LAK on r²SCAN geometries gives an In atom (bonded to 5 O at 2.05 to 2.34 Å) in amorphous indium-gallium oxide (2:1 In:Ga) (defect-free, melt-quenched sample 4) (remark: such values missed their lab check, which had only other elements; a learned potential made the glass) a C_Q(¹¹⁵In) of -333 MHz.
LAK on r²SCAN geometries gives an O atom (bonded to 2 Ga and 1 Zn; 3.19 Å from the defect) at interstitial H (charge +1; as a hydroxyl; nearest metals Zn at 2.3 Å, Ga at 2.6 Å, Ga at 2.6 Å, Zn at 2.6 Å and Zn at 2.7 Å) in amorphous gallium-zinc oxide (1:1 Ga:Zn) (remark: such values missed their lab check; a learned potential made the glass) a ¹⁷O quadrupolar coupling constant C_Q of 5.85 MHz.
HSE06 (partly with r²SCAN force constants) + T-matrix and Boltzmann transport gives germanium-site tungsten (W_Ge) in zincblende GeSi (ordered model, q = -2, n_def = 1×10²⁰ cm⁻³, T = 300 K, BTE-RTA without phonon-carrier scattering) (remark: the same calculation in r2SCAN missed its lab check on dopants that give free carriers; from a small supercell, whose images affect the defect strongly; the real, disordered material conducts heat much less well) a frequency at which the cumulative κL reaches 50% of its total of 1.4 THz and a MFP below which phonons contribute 50% of the lattice thermal conductivity of 570 nm.
HISS predicts that a tantalum interstitial defect (Taᵢ) in corundum (aluminum(III) oxide) (N↑ − N↓ equivalent to 0 μB at q = +3 and 1 μB at q = +2, higher-lying local minimum at q = +2) (remark: one charge is never the lowest (negative U); it has rearranged away from the named sites) has a generalized coordinate change ΔQ, charge states +3/+2 of 1.35 amu^½ Å and a largest atom displacement on changing charge state, +3/+2 of 0.09 Å.
r²SCAN+rVV10 gives the band of the antisymmetric Hf-N stretch of N bonded to two C and Hf (mixed with the rock of CH3 bonded to C; 2 modes per cell) at the reacting site after the step Hf(NEtMe)4 → Hf(NEtMe)3* + NEtMe* on dehydroxylated α-quartz SiO₂(0001) with a siloxane-bridge termination (A_cell = 1.4 nm²) (remark: such values missed their lab check in r2SCAN+rVV10; the product may have lower forms) a minimum harmonic wavenumber among the band's modes of 564 cm^-1 and a harmonic frequency ω of the band's highest-frequency mode of 575 cm^-1.
r2SCAN gives B on Si's site next to Mg on Si's site in β-Si3N4 (space group P63/m) (in its lowest form at each charge) (remark: the supercell may bias an open shell's anisotropy; not checked against measurements) a lowest principal elastic dipole moment at charge -2 and EF = Ev (positive sign: defect expands the lattice) of 1.1 eV, an intermediate principal value of the force dipole tensor (elastic dipole, positive for dilation of the crystal) in the -2 charge state, EF at the valence band top of 5.1 eV and a P_max(q = -2, EF = E_VBM), largest eigenvalue of the elastic dipole tensor (positive = expansion) of 9.2 eV.
DD-r²SCAN predicts that N on O's site next to N on O's site in MgO (space group Fm-3m) (in its lowest form at each charge) (remark: the supercell may bias an open shell's anisotropy; not checked against measurements) has a lowest principal elastic dipole moment at charge +3 and EF = Ev (positive sign: defect expands the lattice) of 21.4 eV, an intermediate principal value of the force dipole tensor (elastic dipole, positive for dilation of the crystal) in the +3 charge state, EF at the valence band top of 22.1 eV and a P_max(q = +3, EF = E_VBM), largest eigenvalue of the elastic dipole tensor (positive = expansion) of 28.8 eV.
rev-vdW-DF2 gives COOH* on CO-precovered Ir(111), 3.9 CO nm⁻² (lateral cell area: 1.03 nm²) a smallest bond length between O of the adsorbate and Ir of the surface of 2.16 Å, a smallest bond length between C of the adsorbate and Ir of the surface of 1.99 Å, a longest intra-adsorbate O-C bond length of 1.33 Å and a r(O–H) within the adsorbate of 0.98 Å.
RPBE on rescaled rev-vdW-DF2 geometries predicts that Zr in place of one Si atom 4.4 Å below the Co/Si-terminated CoSi(100) surface (remark: the same calculation in rev-vdW-DF2 missed its lab check on pure metals; the clean slab may be magnetic) has an E_f(Zr_Si) with respect to solid Zr and Si of 1.38 eV.
r2SCAN predicts that a magnesium–sulfur defect pair (Mg_Ga–S_O) in β-gallium sesquioxide (charge +3, on the O site with 3 Ga at 1.84 to 1.94 Å and the Ga site with 6 O at 1.94 to 2.07 Å, atom: Mg with 5 O at 1.93 to 2.20 Å and 1 S at 2.50 Å, part of the defect) has a ground-state q_Bader(Mg) of 1.67 e.
PBEsol predicts that the band of the bend of OH bonded to Hf (one mode per cell) at the reacting site before the step O-H* + GaEt3 → O-GaEt2* + C2H6 on hydroxylated (1̄11) face of monoclinic-phase HfO₂ with singly coordinated OH at 2.3 nm⁻² and bridging OH at 2.3 nm⁻² (A_cell = 1.3 nm²) (remark: not checked against measurements; rough, from few k-points) has an absolute IR intensity A per cell (E ∥ surface, both directions summed) of 86 km/mol.
r²SCAN with a full core hole gives an O atom (neighbours Ga at 1.98 Å (which has 5 O), Ga at 1.99 Å (5 O), In at 2.08 Å (4 O)) in amorphous In-Ga oxide (In:Ga = 1:5) (defect-free, quenched sample 7, 1 eV broadening, energy scale calibrated to ZnO's measured peak) (remark: not checked against measurements; a learned potential made the glass) a cross section at the 1st of 4 maxima in the O K-edge NEXAFS spectrum of 1.05 Mb, a peak absorption cross section at the oxygen K edge (2nd peak out of 4) of 0.81 Mb, an O K-edge XANES peak cross-section (peak 3 of 4) of 0.81 Mb and a maximum cross-section of the 4th of 4 peaks in the O K-edge absorption spectrum of 0.37 Mb.
binary-encounter-Bethe (BEB) theory on G0W0 levels//ωB97X-D3(BJ) predicts that gaseous HfCpH (name: (cyclopentadienyl)hydridohafnium) (remark: not checked against measurements; a ground state's spin is unsure; spin-contaminated; a structure keeps a stray imaginary mode) has an electron-impact total ionization cross section (TICS) at 8 eV of 0.819 Å², an electron-impact total ionization cross section (TICS) at 10 eV of 1.89 Å², an electron-impact total ionization cross section (TICS) at 12 eV of 3.61 Å², an electron-impact total ionization cross section (TICS) at 15 eV of 6.05 Å², an electron-impact total ionization cross section (TICS) at 20 eV of 9.93 Å² and an electron-impact total ionization cross section (TICS) at 30 eV of 14.9 Å².
HSE06 predicts that silicon-site tungsten (W_Si) in 3C-carborundum (3C polytype, charge 0, spin 1, about Td symmetry, nucleus: Si with 4 C at 1.88 to 1.89 Å, 6.18 Å from the atom with the most spin, mean of 12 alike) (remark: the isotropic part lacks core polarization) has an isotropic HFCC of ²⁹Si of -1.24 MHz and a ²⁹Si anisotropic hyperfine parameter b (with A∥ = a + 2b) of -0.08 MHz.
r2SCAN gives an oxygen–vacancy defect pair (O_As–v_Ga) in zincblende gallium monoarsenide (μ_tot(q = -1) = 1 μB, μ_tot(q = -2) = 0 μB) (remark: such values missed their lab check) an emission FWHM at 0 K for electron capture in charge state -1 of 0.11 eV and a free-to-bound emission linewidth at 0 K (hole capture in charge state -2) of 0.08 eV.
r²SCAN+rVV10 predicts that the ligand transfer F* + BCl3 → Cl* + BFCl2, which hands Cl to a top Zr atom (originally bonded to 5 F and 3 O; already with 1 Cl in place of as many F) on fluorinated monoclinic ZrO2(-111), with 18.0 F per nm² (1.33 nm² cell) (remark: the starting surface has a lower form; the surface is metastable, as it has a lower form) has a TS Bader partial charge on the reacting Zr atom of 2.68 e, a TS Bader partial charge on the reacting F atom of -0.84 e, a TS Bader partial charge on the reacting B atom of 2.17 e and a TS Bader partial charge on the reacting Cl atom of -0.60 e.
LDA predicts that Mg-substituted polar orthorhombic Hf₀.₂₅Zr₀.₇₅O₂ with Mg on 3.12% of cation sites and 1.56% of the O sites vacant to compensate it (stress-free cell, one SQS of composition Zr₂₄Hf₇MgO₆₃, uniform +P to -P reversal, polar ↔ spacer layers) (remark: not checked against measurements) has a polarization switching barrier of 44.5 meV per formula unit, an energy of the switched state referenced to the as-built state, dopants staying on the same sites of 20.5 meV per formula unit and a c-axis spontaneous polarization, half the polarization change on switching of 52.5 μC cm⁻².
r²SCAN+rVV10 predicts that the ligand transfer F* + MoO2Cl2 → Cl* + MoO2FCl, which hands Cl to a top Zn atom (originally bonded to 4 F and 1 O) on fluorinated (101̄0)-oriented wurtzite ZnO, fluorine areal density 11.9×10¹⁴ cm⁻² (A = 1.34 nm² per surface cell) (remark: not checked against measurements; other bonds change too; the surface is metastable, as it has a lower form) has a reaction energy from the most stable bound state found to the separated products of 1.13 eV.
detailed balance with unit sticking on r²SCAN+rVV10//rev-vdW-DF2 gives Cu(dmap)2 adsorbed on Al/Cu-terminated η2-CuAl(001) (axes b < c < a) (dmap: 1-dimethylamino-2-propoxide) (remark: the same calculation in rev-vdW-DF2 missed its lab check on binding energies) a log10 of the desorption rate constant in s⁻¹ at 200 °C of -35.0, a log10 of the desorption rate constant in s⁻¹ at 300 °C of -25.5 and a log10 of the desorption rate constant in s⁻¹ at 400 °C of -18.9.
DD-r²SCAN predicts that a hafnium–vacancy defect pair (Hf_In–v_O) in bixbyite diindium trioxide (space group Ia3̄) (In site with 6 O ligands, mean bond length 2.19 Å, net spin moment 1 μB when the charge is +2 and 0 μB when it is +1) (remark: the pair isn't bound at some charges; such values missed their lab check) has an E_rel (q = +2, from the q = +1 geometry) of 0.87 eV, a mean number of phonons emitted (Huang–Rhys factor) on relaxing in charge state +2 from the charge +1 geometry of 39, an effective vibrational energy ħΩ of the charge +2 state along the +2/+1 configuration coordinate of 18 meV and an effective vibrational energy ħΩ of the charge +1 state along the +2/+1 configuration coordinate of 18 meV.
r²SCAN+rVV10 gives Zn_4 on ML 1T-SnS₂ (most stable configuration found, no reaction with the surface) (remark: this method missed its lab check; the flat form isn't level) an E_f/atom, referenced to the bulk metal of 0.79 eV, a binding energy per atom relative to free atoms (positive = bound) of 0.89 eV and a reaction energy for dissociation into adsorbed fragments of 2 and 2 atoms of 0.45 eV.
r²SCAN on r²SCAN+rVV10 geometries gives a Cl atom (bonded to Al, and to 2 Mo of the surface) of intact adsorbed AlMeCl2 on clean Mo(110) surface (adsorbed at an areal density of 0.89/nm²) (remark: at best metastable, as a reacted form is lower) a Bader atomic charge q(Cl) in the electronic ground state of -0.75 e, a Bader charge on core-ionised Cl, counting the hole's positive charge of -0.15 e and a number of electrons gained by the adsorbate on core-hole formation from Bader analysis, which overestimates the charge transfer of 0.61.
PBEsol gives amorphous Co35Ti65 (melt-quenched, begun with parallel moments) (remark: a learned potential made the glass) a minimum Co–Co interatomic distance of 2.27 Å, a closest Co···Ti contact of 2.19 Å and a minimum Ti–Ti interatomic distance of 2.49 Å.
r2SCAN gives an extra Ir atom in amorphous Ta3N5 (charge +2, Fermi level at mid-gap, mean over cells' lowest sites) (remark: not checked against measurements; a learned potential made the glass; charge or spin leaves the guest in some cells) an incorporation energy with respect to bulk Ir of 0.30 eV and a solution energy relative to a free Ir atom of -6.80 eV.
r²SCAN+rVV10 predicts that (Sr, Zr) co-doped layered hexagonal AlN with 4.17% Sr and 4.17% Zr on the cation sites, layers held flat (stress-free, Al₄₄Sr₂Zr₂N₄₈ SQS supercell, one configuration) (remark: not checked against measurements) has a ΔE relative to wurtzite of 237.6 meV per formula unit.
PBEsol on HSE06 geometries predicts that Ca on Y's site next to N on O's site in cubic Y2O3 (space group Ia-3) (charge -1, spin 1/2, on the Y site with 6 O at a mean 2.28 Å, about C1 symmetry, nucleus: O with 4 Y at 2.26 to 2.31 Å, 3.0 Å from the atom with the most spin) (remark: the sign means little, as η is near 1) has an e²qQ/h for ¹⁷O of 0.70 MHz.
r2SCAN gives an antimony–silicon defect pair (Sb_Ge–Si_Ge) in rutile germanium(IV) oxide (in the q = +1 charge state) (remark: such values missed their lab check) an O 1s core-electron binding energy shift ΔCEBE referenced to defect-free bulk (initial-state model, mean of 2 atoms at a distance of 1.2 Å from the defect centre) of 0.64 eV, an O 1s core-electron binding energy shift ΔCEBE referenced to defect-free bulk (initial-state model, mean of 2 atoms at a distance of 2.3 Å from the defect centre) of 0.17 eV, an O 1s core-electron binding energy shift ΔCEBE referenced to defect-free bulk (initial-state model, mean of 2 atoms at a distance of 2.5 Å from the defect centre) of 0.80 eV, an O 1s core-electron binding energy shift ΔCEBE referenced to defect-free bulk (initial-state model, mean of 2 atoms at a distance of 3.0 Å from the defect centre) of 0.23 eV, an O 1s core-electron binding energy shift ΔCEBE referenced to defect-free bulk (initial-state model, mean of 2 atoms at a distance of 3.2 Å from the defect centre) of 0.70 eV and an O 1s core-electron binding energy shift ΔCEBE referenced to defect-free bulk (initial-state model, mean of 3 atoms at a distance of 3.6 Å from the defect centre) of 0.37 eV.
optB86b-vdW on r²SCAN geometries predicts that aluminum-site palladium (Pd_Al) in gold dialuminide (space group Fm3̄m) (remark: not checked against measurements) has a defect formation energy of dissolved Pd, chemical potentials fixed by bulk Pd and bulk Al of 0.44 eV.
G0W0@ωB97X-D3(BJ)//ωB97X-D3(BJ) gives gaseous AsH2(OSiMe3) (name: (trimethylsiloxy)arsine) an ionisation energy of occupied level 1, counted from the highest, degenerate levels grouped of 9.9 eV, an ionisation energy of occupied level 2, counted from the highest, degenerate levels grouped of 10.5 eV, an ionisation energy of occupied level 3, counted from the highest, degenerate levels grouped of 10.7 eV, an ionisation energy of occupied level 4, counted from the highest, degenerate levels grouped of 11.8 eV, an ionisation energy of occupied level 5, counted from the highest, degenerate levels grouped of 12.7 eV and an ionisation energy of occupied level 6, counted from the highest, degenerate levels grouped of 13.5 eV.
PBEsol gives rock salt ZnO with Se on 4.17% of the anion sites (stress-free, Zn48O46Se2 cell) (remark: the same calculation in HSE06 missed its lab check) a theoretical band gap Eg (counting any defect levels) of 0.69 eV.
B3LYP-D4/C-PCM with 12 explicit outer waters predicts that Ce(H₂NSO₃)(H₂O)₈²⁺ (aq) (tricapped trigonal prismatic, doublet, ligand bound by 1 sulfuryl O; ligand, in any protonation state: sulfamate) has a mean Ce–O_sulfuryl distance of 2.587 Å, a Ce–water bond distance (avg.) of 2.612 Å, a number of solute–H···OH₂ hydrogen bonds to the outer waters of 15 and a number of H-bonds accepted by the solute from the outer waters of 6.
ωB97M-V/SMD//B3LYP-D4 gives the first intermediate in the aqueous cleavage of the Si-N bond of Si(OSiH3)2(NH2)-NHSiH3 (a cluster model of silicon oxynitride) by H3PO4 with H3O⁺ (3 further explicit waters, etchant at 1 mol/L, its parts already together, associative path; at this point: adduct) a WBI(Si–N_leaving) of 0.73, a central Si atomic charge (IAO) of 1.81 e and a leaving N atom charge (IAO) of -1.15 e.